First-principles data

crystal, case, functional, remark, result
reaction Co(tmeda)Cl2* → Co(tmeda)Cl* + Cl* on Si-terminated CoSi2(111) precovered with 8.1 H per nm², "1.49 nm² cell, tmeda: tetramethylethylenediamine", rev-vdW-DF2, "this method missed its lab check on clean surfaces' barriers; the layer has a lower arrangement that the search missed; the barrier may be far too high, as the path may not begin at the reactant's lowest pose; the barrier may be far too high, as the top wasn't joined to the reactant; no saddle, as the path falls straight to the products", E_max of the proposed path vs. gas-phase reactant -2.22 eV
the gas-phase dissociative electron attachment e⁻ + SiMe2F(NHSiMe3) → SiMe2F⁻ + NHSiMe3, -, CCSD(T)//ωB97X-D3(BJ), not checked against measurements, thermodynamic energy threshold E_thr at 0 K 4.03 eV